First-principles data

A hafnium interstitial (Hf_i) in HfAl (No. 63) was studied in r²SCAN (remark: not checked against measurements; its lowest form is Hf on Al's site plus Al interstitial; a lower path may exist), where its migration volume (along b) equals -0.6 Å³, its Vineyard attempt frequency (along b) equals 29 THz and its magnitude of the saddle's imaginary frequency (along b) equals 1.4 THz.